compound & case & method & remark & result \\
\hline
B at the Σ7 (321)/[-111] symmetric tilt GB in bcc W & one solute per 0.94 nm² of boundary area & DFT (r2SCAN) & this method missed its lab check & segregation energy at the most stable site, relative to an interstitial site in bulk W (negative = favorable segregation) -3.54 eV \\
O vacancy near the HfO2/SiO2/Si0.75Ge0.25(001) interface (Si0.75Ge0.25 strained to Si) & 1.2 Å into the amorphous SiO2 from interface 1, the upper (001) face of Si0.75Ge0.25 against SiO2, total charge 0, reaction: Si-Si + H2 → Si-H + H-Si & DFT (r2SCAN) & one path at one site in one model; only H's modes are counted; not checked against measurements & ΔZPE of the forward barrier for H -0.038 eV; ZPE correction to the forward barrier (D) -0.027 eV; zero-point energy correction to the reverse barrier for hydrogen -0.119 eV; ZPE(transition state) − ZPE(final state) for deuterium -0.084 eV; ΔZPE of reaction for H 0.082 eV; change in reaction energy due to zero-point energy, deuterated 0.058 eV \\
PbF2(111) in the β phase & reaction Pb* + 2 F* + Hhfac(g) → Pb vacancy + PbF(hfac)(g) + HF(g) at a top Pb atom (originally bonded to 7 F), surface unit cell of 1.35 nm² & r²SCAN+rVV10 & this method missed its lab check on which materials etch; the vacancy's form may be peculiar to r2SCAN+rVV10 & energy change of the overall reaction per etched atom 2.32 eV \\
θ-Al2O3 & oxygen–aluminum divacancy, charge 0, spin 1/2, on the Al site with 4 O at a mean 1.77 Å and the O site with 3 Al at a mean 1.83 Å, about Cs symmetry, nucleus: Al with 4 O at 1.75 to 1.81 Å, 3.13 Å from the atom with the most spin, mean of 2 alike & DD-PBE0 on HSE06 geometries & - & e²qQ/h of ²⁷Al 5.85 MHz; local spin population from Voronoi analysis -0.001 electrons \\
non-crystalline In–Ga–Zn oxide with [In]:[Ga]:[Zn] = 4:1:1 & O atom (bonded to 4 In at 2.05 to 2.25 Å), sample 4, generated by quenching, no defect introduced & DFT (r2SCAN) & such values missed their lab check; a learned potential made the glass & C_Q(¹⁷O) -2.06 MHz; ηQ 0.58 \\
silicon (100) surface in the 2×1 reconstruction with one hydrogen atom at each end of every dimer & etch step (*Si)2(*SiH)Si(CH3) + HF(g) → (*Si)2SiF(CH3) + *SiH2 (HF breaking the Si-Si dimer bond), 1.18 nm² supercell & r²SCAN+rVV10 & - & interatomic distance between the newly bonded Si and F atoms in the product 1.62 Å; interatomic distance between the newly bonded Si and H atoms in the product 1.48 Å \\
F-substituted SnO2 (P42/mnm, O-site dopant fraction x = 2.08%, N_F = 1.1×10²¹ cm⁻³) & periodic dopants in charge state q = 0, undoped lattice parameters from r2SCAN, w/o SOC & DFT (r2SCAN) & not checked against measurements & Fermi level position above the CBM (pristine host, same electron density, compensating jellium) 1.297 eV \\
pristine Ru(0001) & HfCl4 adsorbed on a full inhibitor layer of (dimethylamino)trimethylsilane (bound by SiMe3(NMe2) → SiC5H14N* + ½ H2; 1.9 per nm²), 1.57 nm² supercell, gas pressure 10 Pa & transition-state theory on rev-vdW-DF2//r²SCAN+rVV10 & not checked against measurements; it binds more strongly between the inhibitors; rates may be too high at low temperature; with estimated vibrations & log₁₀ of the equilibrium fractional surface coverage of the undissociated molecule at 250 °C, reactions excluded -10.1 \\
gas-phase EI fragmentation WSF3 + e⁻ → [WF3]⁺ + S + 2e⁻ & - & PBE0-D3(BJ)//ωB97X-D3(BJ) & not checked against measurements; a ground state's spin is unsure & thermochemical onset at 0 K 13.43 eV \\
InAs (F-43m) with Zn on 1.56% of the In sites (2.8×10²⁰ cm⁻³) & periodic array of neutral dopants, at the undoped r2SCAN+rVV10 lattice, no spin-orbit coupling & LAK on r²SCAN geometries & the same calculation in HSE06 missed its lab check & calculated shift in bandgap energy from the undoped to the doped crystal (host-like band edges) -0.009 eV \\
GaN (wurtzite), Zn content 8.33% and Si content 8.33% of cation sites & film orientation (0001), +2% biaxial strain, Ga40Zn4Si4N48 simulation cell, one quasi-random structure & DFT (r2SCAN) & not checked against measurements & stiffened longitudinal acoustic velocity along c 7.92 km/s \\
non-crystalline In–Ga–Zn oxide with [In]:[Ga]:[Zn] = 2:3:1 & O atom (bonded to 2 In and 1 Ga; 3.97 Å from the defect) at interstitial H (charge -1; as a hydroxyl; nearest metals Zn at 2.5 Å, Ga at 2.6 Å, In at 2.8 Å, In at 2.9 Å and In at 3.0 Å) & HSE06 on r²SCAN geometries & such values missed their lab check; a learned potential made the glass; metals trap two of the electrons, and in HSE06 such forms are almost never as stable as charge +1; includes a lasting rearrangement of the glass; the sign means little, as η is near 1 & C_Q(¹⁷O) -3.89 MHz \\
pristine Pt(111) & bis(cyclopentadienyl)ruthenium adsorbed, 1.07 nm² surface unit cell & r²SCAN+rVV10 & crowded by its periodic images; its electronic state is in doubt; the adsorbed molecule has a nearly broken bond & E_ads of the molecule (negative = bound) -2.29 eV \\
CHC/PtSi(011), Si-terminated (axes b < a < c) & 1.58 nm² surface supercell & rev-vdW-DF2 & not checked against measurements; the surface itself rearranges; at best metastable in rev-vdW-DF2; a forced packing, past saturation & mean reaction energy per adsorbate for forming the adlayer from CH4(g) and H2(g), at 11.4 nm⁻² 4.42 eV \\
clean copper (100) surface & ordered monolayer of the thiol C18H38S (R-SH → RS* + ½ H2, R = octadecyl), 4.51 × 10¹⁴ molecules/cm², 2 per cell & rev-vdW-DF2 & not checked against measurements & φ (uncoated substrate) 4.81 eV \\
AlCl adsorbed on Al-terminated θ-CuAl2(001) precovered with 15.7 Al per nm² & 1.46 nm² surface supercell & RPBE//rev-vdW-DF2 & the same calculation in rev-vdW-DF2 missed its lab check on clean surfaces; the surface itself rearranges; an adsorbed state may be short-lived & adsorption energy E_ads (negative = bound) -1.49 eV; ΔE_ads relative to the clean surface (positive = weaker adsorption) -0.16 eV \\